crystal & symmetry & system & functional & remark & result \\
\hline
rhombohedral In2Al3P4As & No. 160 & - & PBEsol & - & calculated direct gap Eg,dir 1.573 eV \\
trigonal Ge3S4Se2 & No. 164 & - & rVV10 & without LO-TO splitting & highest Γ-point phonon frequency 359 cm^-1 \\
orthorhombic Lu2Ga2P2SbAs & No. 25 & - & SevenNet-0 (machine-learned potential) & without LO-TO splitting & highest Γ-point phonon frequency 313 cm^-1 \\
orthorhombic LiAlNb2O6 & No. 25 & at p = 4 GPa & r²SCAN & - & mean density of states in a window of roughly ±0.2 eV centred on EF 0.323 states/eV per atom \\
orthorhombic AlTaO4 & No. 65 & shear strain of +1.8% between the [100] and [001] directions & PET-OMAD-S (machine-learned potential) & - & softest optical mode frequency at q = 0 (negative if unstable) 107.4 cm^-1 \\
wurtzite SiGe & - & - & SevenNet-0 (machine-learned potential) & - & E_form 0.00 eV/atom \\
rhombohedral MnNiC2O6 & No. 148 & - & vdW-DF-cx & - & magnetic moment 0.30 μB per atom \\
C15 LuFe2 & Fd-3m & spins ferromagnetic & PBE & - & E_form -0.15 eV/atom \\
tetragonal Ti2MoN3 & No. 139 & at p = 16 GPa & PBEsol & - & mean density of states in a window of roughly ±0.2 eV centred on EF 0.494 states/eV per atom \\
Fe3CoB4 & Pm & +1.5% uniaxial strain along [010] & PBE & - & atomic volume 7.9 Å³ per atom \\
Li3Cu5O4 & C2 & on the lattice of In3Cu5O4 & r²SCAN & doubtful: a control may not isolate what it is meant to, or may not be quite as described & CBM effective mass 1.55 m_e \\
hexagonal MgBi & No. 187 & -2% isotropic strain within the (0001) plane & LDA & - & softest optical mode frequency at q = 0 (negative if unstable) 109.5 cm^-1 \\
Ta2Nb2Mo2C3 & C2/m & -1.5% biaxial strain in the (001) plane & MACE-MPA-0 (machine-learned potential) & - & atomic volume 13.2 Å³ per atom \\
HfZrN2 & Fdd2 & - & PET-OMat-S (machine-learned potential) & - & atomic volume 11.9 Å³ per atom \\
Ti3ReS8 & P-6m2 & - & optB86b-vdW & - & maximum site-projected spin moment 0.000 μB \\
tetragonal KNa2AgO2 & No. 107 & - & PBEsol & - & E_form -1.02 eV/atom \\